Simulation summary

- C12H18Cl2N2O2 (P-1): r2SCAN+rVV10 shortest H–O distance 0.98 angstrom, shortest C–H distance 1.08 angstrom, shortest C–N distance 1.35 angstrom, shortest H–Cl distance 2.18 angstrom
- cubic CrPdAu2 (Fm-3m, No. 225): DFT (r2SCAN) shortest Cr–Au distance 2.78 angstrom, shortest Pd–Au distance 2.78 angstrom
- LaZnSb (P3m1): r2SCAN+rVV10 shortest Zn–Sb distance 2.70 angstrom, shortest La–Zn distance 3.03 angstrom
- rocksalt BaO: r2SCAN+rVV10 shortest Ba–O distance 2.76 angstrom
- Cu4InP10 (R3m): DFT (r2SCAN) P–P nearest-neighbor distance 2.18 angstrom, shortest Cu–P distance 2.23 angstrom, shortest In–P distance 2.73 angstrom
- monoclinic K2Cu2PdSe4 (C2/m, No. 12): DFT (r2SCAN) shortest Cu–Se distance 2.42 angstrom, shortest Pd–Se distance 2.60 angstrom, shortest K–Se distance 3.27 angstrom
- monoclinic Rb4(O2)Br3 (C2/c, No. 15): r2SCAN+rVV10 O–O nearest-neighbor distance 1.34 angstrom, shortest Rb–O distance 2.87 angstrom, shortest Rb–Br distance 3.31 angstrom
- CsKSnO3 (C2/c): DFT (r2SCAN) shortest Sn–O distance 1.94 angstrom, shortest K–O distance 2.61 angstrom, shortest Cs–O distance 3.01 angstrom
- hexagonal LaPt2Al (P63/mmc, No. 194): DFT (r2SCAN) shortest Pt–Al distance 2.60 angstrom, shortest La–Pt distance 3.14 angstrom
- trigonal Ta3SeI3Br4 (P3m1, No. 156): r2SCAN+rVV10 shortest Ta–Se distance 2.52 angstrom, shortest Ta–Br distance 2.56 angstrom, shortest Ta–I distance 2.87 angstrom
- hexagonal LaNi2In3 (P6/mmm, No. 191): DFT (r2SCAN) shortest Ni–In distance 2.69 angstrom, shortest La–Ni distance 3.08 angstrom
- monoclinic CsAgCaCl4 (P21/m, No. 11): r2SCAN+rVV10 shortest Ag–Cl distance 2.52 angstrom, shortest Ca–Cl distance 2.68 angstrom, shortest Cs–Cl distance 3.28 angstrom
- TmPtSb (F-43m): DFT (r2SCAN) shortest Pt–Sb distance 2.82 angstrom, shortest Tm–Pt distance 2.82 angstrom
- tetragonal Ca2Pt7AlSi3 (I-4m2, No. 119): DFT (r2SCAN) shortest Pt–Si distance 2.35 angstrom, shortest Pt–Al distance 2.80 angstrom, Pt–Pt nearest-neighbor distance 2.80 angstrom, shortest Ca–Pt distance 3.07 angstrom
- monoclinic Ra2CaAmO6 (P21/c, No. 14): DFT (r2SCAN) shortest Am–O distance 2.05 angstrom, shortest Ca–O distance 2.30 angstrom, shortest Ra–O distance 2.89 angstrom
- orthorhombic Sr4BiAsN (Cmcm, No. 63): r2SCAN+rVV10 shortest Sr–N distance 2.50 angstrom, shortest Sr–As distance 3.25 angstrom, shortest Sr–Bi distance 3.30 angstrom